Computed values

a vacuum-separated ZrO2 (-111) slab containing 6 cation layers and constructed from the monoclinic structure (space group P21/c) ((2×1) slab cell, clean, 2 La-for-Zr substitution and 1 V_O per 89 Å² surface unit cell, dopants in the surface cation plane) was studied in r²SCAN+rVV10 (remark: not checked against measurements), where its solution energy (taking up hexagonal La2O3 and giving off monoclinic ZrO2) equals -0.668 eV per La and its change on doping in the vacuum-level step (face near the dopants minus far face) equals -0.75 eV.

a free-standing (110)-cut membrane of rutile-structured TiO2 (P42/mnm) comprising 6 cationic layers ((2×1) slab cell, clean, 2 La-for-Ti substitution and 1 V_O per 38 Å² surface unit cell, dopants in the surface cation plane) was studied in PBEsol on r²SCAN+rVV10 geometries (remark: not checked against measurements), where its solution energy (taking up hexagonal La2O3 and giving off rutile TiO2) equals 0.189 eV per La and its change on doping in the vacuum-level step (face near the dopants minus far face) equals -0.24 eV.

an isolated slab with 6 metal-atom layers built from bulk ferroelectric Pca21 HfO2 in the (010) orientation (polar axis c, 2×1 cell, bare, doped with 2 La for Hf and 1 O vacancy per 53 Å² cell, dopants in the outermost cation layer at the face with the higher vacuum level before doping) was studied in LDA on r²SCAN+rVV10 geometries (remark: not checked against measurements; includes a lasting rearrangement of the host), where its solution energy (taking up hexagonal La2O3 and giving off monoclinic HfO2) equals -0.780 eV per La and its change on doping in the vacuum-level step (face with the higher vacuum level before doping minus face with the lower vacuum level before doping) equals -2.22 eV.

Within PBEsol on r²SCAN+rVV10 geometries, an isolated slab with 6 metal-atom layers built from bulk ferroelectric Pca21 Hf0.5Zr0.5O2 in the (001) orientation (c polar axis, Hf and Zr ordered in alternate planes, 1×2 lateral cell, 2 pairs of OH⁻ (positive face) and H⁺ (negative face), 2 La at Hf sites plus 1 O vacancy per 53 Å² cell, dopants in the innermost layers) (remark: not checked against measurements; includes a rearrangement of a face) is found to have a solution energy (taking up hexagonal La2O3 and giving off monoclinic HfO2) of 0.046 eV per La.

Within r²SCAN on r²SCAN+rVV10 geometries, a freestanding (0001)-oriented α-Al2O3 (corundum structure, R-3c) film 7 cation layers thick (p(2×2), bare surfaces, 1 La_Al per 78 Å² cell in the top cation layer, hkl on a = 4.8, b = 4.8, c = 13.0 Å) (remark: not checked against measurements) is found to have a solution energy (taking up hexagonal La2O3 and giving off corundum) of -0.203 eV per La and a change on doping in the vacuum-level step (face near the dopants minus far face) of -1.43 eV.